DFT-r2SCAN gives RhAlIn₂ [Pnma] a cell volume per atom of 19.5 Å³ per atom. DFT-PBEsol gives Co3Pd5 [P4/mmm] a density of states N(E) averaged over approximately EF ± 0.4 eV of 1.126 states/eV per atom, a spin polarization near the Fermi level of -66.11 % and a maximum atom-resolved spin moment of 1.988 Bohr magnetons. DFT-HSE06 gives a neutral H interstitial in Ir3Ni7 [C2/m] (30-atom cell) a density of states N(E) averaged over approximately EF ± 0.4 eV of 0.852 states/eV per atom. DFT-HSE06 predicts that the (110) surface of Fr5Br2I3 [C2/m] (15.2 Å film) has a calculated E_gap of 4.22 eV. DFT-r2SCAN gives SrPtAl₂Si [I4mm] an a of 4.228 angstrom and a c-axis length of 10.98 angstrom. DFT-r2SCAN gives the (010) facet of Au₂Sn₂Sb [Cmc2₁] (thickness t = 12.6 Å) a ⟨dNN⟩ of 2.736 angstrom, a vertical distance between the film's topmost and bottommost nuclei of 11.48 angstrom and a separation of the closest pair of atoms of 2.684 angstrom. DFT-PBEsol gives the (111) facet of Tl₂PtCl₆ (thallium chloroplatinate) [Fm3̄m] (thickness t = 5.6 Å) an E_vac − E_CBM of 4.89 eV. DFT-PBEsol gives CaScSe₂ [P4/mmm] a ΔHf of -1.79 eV per atom. DFT-PBEsol gives the (110) facet of Ti₃Se₄ [C2/m] (thickness t = 16.6 Å) a density of states N(E) averaged over approximately EF ± 0.2 eV of 0.850 states/eV per atom. CHGNet 0.3.0 (machine-learned potential) predicts that H4Mn2P2SO9 [P1] (middle pair) (remark: not the ground state) has a defect–defect interaction energy (negative if attractive) of 0.305 eV. DFT-PBEsol gives a slab cut parallel to the (101̄0) plane of Sc₃Pt₂Ga₃ (~12 Å thick, indexed on the ordered crystal's axes, outermost Pt replaced by Ni) a work function φ of 3.61 eV. WC predicts that the (100) facet of LuAgTe₂ [P4̄2₁m] (thickness t = 6.9 Å) has an E_vac − E_CBM of 3.88 eV. SCAN+rVV10 predicts that the neutral point defect P(In) (next to 4 As) in In₂Al₅P₂As₅ [Cm] (42-atom supercell, referenced to the pure elements) (remark: doubtful: it includes the strain energy of another functional's geometry) has an energy of formation of 2.24 eV. DFT-r2SCAN gives the neutral point defect Ptᵢ in Ti₃Pt₄Si₄ [C2/m] (33-atom supercell, referenced to the pure elements) an energy of formation of 1.20 eV. PET-OMat-S (machine-learned potential) predicts that a neutral Ge-on-S antisite (next to 1 Cr, 1 Cu and 2 Ge) in CuCrGeS4 [C2/m] (28-atom cell, from the pure elements) has an energy of formation of 2.06 eV. DFT (LDA) gives the (100) surface of In3GaP4 [I-42m] (14.4 Å film) an E_vac − E_CBM of 4.34 eV. HISS gives the (0001) facet of Ag₃ZnIn₃ [P6₃/mmc] (thickness t = 4.5 Å) a work function φ of 3.89 eV. DFT-r2SCAN gives the (101̄0) facet of HfPdAs [P6̄2m] (thickness t = 17.2 Å) a ⟨dNN⟩ of 2.585 angstrom, a vertical distance between the film's topmost and bottommost nuclei of 15.85 angstrom and a separation of the closest pair of atoms of 2.461 angstrom. DFT-PBEsol gives La16SiSb11Bi4 [I-42m] a density of states N(E) averaged over approximately EF ± 0.4 eV of 0.379 states/eV per atom. DFT-HSE06 gives the point defect C(Al) in rhombohedral perovskite LAO (1/8 substitution) a calculated energy gap between occupied and unoccupied states of 2.345 eV, a net spin magnetic moment per cell of 1 Bohr magnetons and a maximum atom-resolved spin moment of 0.251 Bohr magnetons. DFT-PBEsol predicts that the (11-20) surface of LaYCu2Si2 [P-3m1] (6.2 Å film) (remark: doubtful: the cells may differ in a second way, such as a distortion that only some of them made, so their differences needn't come from the stated change) has a density of states N(E) averaged over approximately EF ± 0.2 eV of 0.855 states/eV per atom. DFT-r2SCAN predicts that the neutral point defect Ga(Te) in CuGa₂Te₄ [I4̄2m] (supercell of 35 atoms) has a mean outward relaxation of the nearest neighbours around the defect of 0.111 angstrom and a largest displacement magnitude among host-lattice atoms of 0.378 angstrom. DFT (LDA) gives the (112̄0) facet of Pt₂Cu₃Al₂ [R3m] (thickness t = 6.9 Å) a density of states N(E) averaged over approximately EF ± 0.2 eV of 0.510 states/eV per atom. r2SCAN+rVV10 gives Bi substituting for Se in CuAl2AsSe2 [I-4m2] (1 in 10) a calculated largest eigenvalue gap in the neighborhood of the Fermi level of 0.521 eV and a calculated energy gap between occupied and unoccupied states of 0.268 eV.